* TmZr2Pb (Cmcm, orthorhombic): r2SCAN meta-GGA G 46 GPa, E 116 GPa
* HgBeSi2N4 (I-4, tetragonal): r2SCAN meta-GGA magnetic moment 0.0 μB/atom
* La3ZnCl3 (Pm-3m): r²SCAN+rVV10 magnetic moment 0.0 μB/atom
* Mn3Au11 (C2/m, monoclinic), (11-1) facet: r2SCAN meta-GGA surface energy 1.2 J/m^2
* Ti2In (P-3m1, trigonal): r2SCAN meta-GGA incompressibility 104 GPa
* LiSrLaF6 (P-6, hexagonal): HSE06 hybrid DFT computed lowest direct bandgap 9.47 eV, ρ 4.63 g/cm3, E_hull (compound itself excluded from the hull) 49 meV atom⁻¹
* RbGe3As3 (Pnma, orthorhombic): r²SCAN+rVV10 formation energy -0.3 eV per atom
* HoMg2Co9 (R-3m, rhombohedral): r2SCAN meta-GGA atomic volume 13 Å³ per atom
* ThMnAl (Imma, orthorhombic): r²SCAN+rVV10 site magnetic moment (max.) 3.73 Bohr magnetons, saturation magnetization 0.00 T, absolute DOS spin polarization at EF 0.00 %, energy change from FM to the most stable non-FM ordering -73 meV per magnetic atom
* ScTiSb (P4/nmm): r2SCAN meta-GGA ρ 5.66 g/cm3, E_hull (compound itself excluded from the hull) -17 meV atom⁻¹, cohesive energy Ec 4.57 eV per atom, total DOS at the Fermi energy 0.73 per eV per atom
* ScHfZr4Ge4 (P4/m, tetragonal): r2SCAN meta-GGA intermediate-to-maximum principal plasma frequency ratio 0.76, solar absorption efficiency of a flat surface 49 %, visible light transmission (VLT) at 10 nm film thickness 26 %, −Re(ε)/Im(ε) at a wavelength of 633 nm 0.00, reflectance (633 nm) 47 %, variation of reflectance R with polarisation at 633 nm 1 points
* SrCu5P2 (Immm, orthorhombic): r2SCAN meta-GGA G 49 GPa, E 128 GPa
* Fe5SiO8 (P21/c, monoclinic): r²SCAN+U G 64 GPa, E 171 GPa
* MnSn2O6 (Pbcn, orthorhombic): HSE06 hybrid DFT computed lowest direct bandgap 3.16 eV, computed band gap in the presence of spin-orbit coupling 3.15 eV
* rhombohedral Al4C3: r2SCAN meta-GGA lattice thermal conductivity κa at room temperature from r2SCAN BTE calculations 28.51 W m⁻¹ K⁻¹, b-axis lattice thermal conductivity at room temperature from the Boltzmann transport equation with r2SCAN 28.51 W m⁻¹ K⁻¹, lattice thermal conductivity along the c axis at room temperature (BTE, r2SCAN) 28.24 W m⁻¹ K⁻¹, κ-weighted median phonon MFP (r2SCAN, BTE, 300 K) 53.8 nm, average lattice thermal conductivity κL at room temperature without isotope scattering (Boltzmann transport equation, r2SCAN) 28.47 W m⁻¹ K⁻¹, 4ph scattering rate Γ_4ph normalised by the total rate for heat-carrying modes at room temperature (BTE with r2SCAN force constants) 4.1 %
* SrGa2Se4 (Cccm, orthorhombic): r²SCAN+rVV10 ρ 4.85 g/cm3, E_hull (compound itself excluded from the hull) 5 meV atom⁻¹, cohesive energy Ec 3.92 eV per atom
* Sc3Ni4Si4 (Immm, orthorhombic), (114) facet, treated as non-magnetic: r²SCAN+rVV10 electron work function 4.2 eV
* arsenopyrite-type RhP2: r2SCAN meta-GGA ρ 6.04 g/cm3, E_hull (compound itself excluded from the hull) -38 meV atom⁻¹, cohesive energy Ec 4.81 eV per atom [experiment: density = 6.053 g/cm³ (arsenopyrite, 298 K)]
* B2 ZrZn: r2SCAN meta-GGA r2SCAN square-wire resistivity ρ (w = 8 nm, T = 300 K, any SOC correction included) 93.5 micro-ohm cm, Drude scattering time τ at room temperature 49.4 fs, phonon contribution to the resistivity at 77 K from Ziman's formula with the r2SCAN functional and any spin-orbit coupling (SOC) correction 5.11 micro-ohm cm, plasma energy ħω_p (r2SCAN) 1.87 eV, phonon-limited TCR at room temperature (r2SCAN, including any SOC correction) 0.353 % per K, resistivity anisotropy ρ_max/ρ_min (r2SCAN, with any spin-orbit correction) 1.00
* KNi2In9 (P6/mmm): r²SCAN, for the best-conducting or the mean polarisation (remark: above a zero of ε1 at 1.14 eV that is too damped to count) lowest plasmon excitation energy (polarization-averaged or polarized along the best-conducting direction) 11.56 eV
* ordered Hg0.75Zn0.25S (P-43m, cubic), (100) facet: r²SCAN+rVV10 E_vac − E_VBM 5.8 eV
* SrIr6B4 (P6/mmm): r²SCAN, at 300 K with vibrations vibrationally corrected r²SCAN volume at room temperature 14.48 Å³ per atom
* Sc3IrZn2 (P-3m1, trigonal): r2SCAN meta-GGA ρ 7.19 g/cm3, E_hull (compound itself excluded from the hull) -16 meV atom⁻¹, cohesive energy Ec 4.38 eV per atom, total DOS at the Fermi energy 0.34 per eV per atom
* Lu2UO6 (P2/c, monoclinic): r2SCAN meta-GGA formation energy -3.7 eV per atom